Computed values

crystal; case; theory; remark; result
decomposition of HCl* to Cl* and H* on the (100) surface of RuAl, Al-terminated and precovered with 5.6 Cl per nm²; 1.07 nm² cell; r2SCAN+rVV10//rev-vdW-DF2; "the same calculation in rev-vdW-DF2 missed its lab check on clean surfaces' barriers; an adsorbed state may be short-lived; the search may have missed a lower arrangement of the layer"; Ea from the adsorbed reactant 0.42 eV
O at an interstitial site in amorphous Ga-Zn oxide (Ga:Zn = 1:5 at. ratio); at a site where it rests at charge 0 as a peroxide ion, with O bonded to Zn at 2.02 Å, Zn at 2.03 Å, Zn at 2.10 Å, and O bonded to Zn at 1.96 Å, Zn at 2.16 Å, Fermi level at the conduction band minimum, against ½O2; DD-PBE0; "a learned potential made the glass; not checked against measurements, and a related check on crystals missed; a single hole may be bound too weakly; one site in one model; includes a lasting rearrangement of the glass"; E_f (q = -1) -0.19 eV